crystal, space group, system, functional, remark, result
YAuSi, Cmc21, -, GGA-PBEsol, -, density of electronic states g(E) within roughly 0.4 eV on either side of the Fermi level 0.452 states/eV per atom; Hill-averaged shear modulus GH 45.47 GPa; Hill-averaged Young's modulus 118.3 GPa; Voigt-Reuss-Hill Poisson ratio ν_VRH 0.301; longitudinal sound speed in the polycrystalline material 4.273 km s⁻¹; transverse wave speed cT in a polycrystalline solid 2.280 km s⁻¹
GaNiPd, "P4/nmm, no. 129", -, SCAN+rVV10, -, density of electronic states g(E) within roughly 0.4 eV on either side of the Fermi level 0.598 states/eV per atom
SnMo3S7Te, "P3m1, no. 156", -, HSE, -, density of electronic states g(E) within roughly 0.4 eV on either side of the Fermi level 0.056 states/eV per atom
Al3FeLa3Si2, "P31m, no. 157", "substitutional germanium on the silicon site, 1 in 6", HSE, -, density of electronic states g(E) within roughly 0.4 eV on either side of the Fermi level 0.366 states/eV per atom
Ga4Zn3PtSr2, "P-4m2, no. 115", "neutral zinc-site vacancy (4-fold site), 30-atom cell", GGA-PBEsol, -, density of electronic states g(E) within roughly 0.4 eV on either side of the Fermi level 0.460 states/eV per atom
CrMoWC3, "P3m1, no. 156", "neutral tungsten on the molybdenum site, 24-atom cell", HSE, "doubtful: the average over energy may be far from the value at the Fermi level itself, and can even change the other way", density of electronic states g(E) within roughly 0.4 eV on either side of the Fermi level 0.157 states/eV per atom
Sn5Rh4, "Fmmm, no. 69", "neutral rhodium-site vacancy (site 3 of 3), 36-atom cell", BEEF-vdW, -, density of electronic states g(E) within roughly 0.4 eV on either side of the Fermi level 0.444 states/eV per atom
ScTi2InC, P4/mmm, "neutral C interstitial, 30-atom cell", LDA, -, density of electronic states g(E) within roughly 0.4 eV on either side of the Fermi level 0.611 states/eV per atom
Cu3AsTe4, "I-42m, no. 121", "substitutional germanium on the arsenic site, 1 in 4", GGA-PBEsol, -, density of electronic states g(E) within roughly 0.4 eV on either side of the Fermi level 0.397 states/eV per atom
Fe4Mn3, "R3, no. 146", "substitutional ruthenium on the iron site (site 2 of 2), 1 in 20", HSE, -, density of electronic states g(E) within roughly 0.4 eV on either side of the Fermi level 0.436 states/eV per atom; degree of spin polarisation around EF -41.35 %; cell spin magnetic moment 113.6 μB; largest atomic spin magnetic moment 3.928 μB
Co2CaSiGe, "I4mm, no. 107", -, LDA, -, density of electronic states g(E) within roughly 0.4 eV on either side of the Fermi level 0.548 states/eV per atom
MoV5, "P-3m1, no. 164", "neutral molybdenum-site vacancy, 36-atom cell", LDA, -, density of electronic states g(E) within roughly 0.4 eV on either side of the Fermi level 1.446 states/eV per atom
In3Y10Te3, "P-62m, no. 189", "substitutional sulfur on the tellurium site, 1 in 6", HSE, -, density of electronic states g(E) within roughly 0.4 eV on either side of the Fermi level 0.537 states/eV per atom
In4NPAs2, P-42m, "neutral In vacancy, 32-atom cell", r²SCAN, -, density of electronic states g(E) within roughly 0.4 eV on either side of the Fermi level 0.335 states/eV per atom
PdTi2Si2, "C2/m, no. 12", "substitutional tin on the silicon site (next to 3 Pd, 1 Si and 5 Ti), 1 in 12", WC, -, density of electronic states g(E) within roughly 0.4 eV on either side of the Fermi level 0.640 states/eV per atom
half-Heusler RuZrSb, -, -, HSE, -, density of electronic states g(E) within roughly 0.4 eV on either side of the Fermi level 0.954 states/eV per atom
AlPd, "P213, no. 198", -, optB88-vdW, -, density of electronic states g(E) within roughly 0.4 eV on either side of the Fermi level 0.272 states/eV per atom
Nb2TiC2, "C2/c, no. 15", -, GAM, -, density of electronic states g(E) within roughly 0.4 eV on either side of the Fermi level 0.520 states/eV per atom
Ta2La2O5Se2, "I4/mmm, no. 139", -, GGA-PBEsol, "doubtful: the average over energy may be far from the value at the Fermi level itself, and can even change the other way", density of electronic states g(E) within roughly 0.4 eV on either side of the Fermi level 0.338 states/eV per atom
rock-salt thorium monocarbide, "Fm-3m, no. 225", "substitutional phosphorus on the carbon site, 1 in 16", GGA-PBEsol, -, density of electronic states g(E) within roughly 0.4 eV on either side of the Fermi level 0.522 states/eV per atom
C15 lanthanum dialuminide, -, "substitutional lead on the aluminum site, 1 in 32", HSE, -, density of electronic states g(E) within roughly 0.4 eV on either side of the Fermi level 0.437 states/eV per atom
Ti3Zr4N7, "P-1, no. 2", -, LDA, -, density of electronic states g(E) within roughly 0.4 eV on either side of the Fermi level 0.383 states/eV per atom
B2 InRh, -, -, r²SCAN, -, density of electronic states g(E) within roughly 0.4 eV on either side of the Fermi level 0.482 states/eV per atom
Ru3MoSi2, "P4/mmm, no. 123", "substitutional platinum on the ruthenium site (13-fold site), 1 in 12", GGA-PBEsol, -, density of electronic states g(E) within roughly 0.4 eV on either side of the Fermi level 0.395 states/eV per atom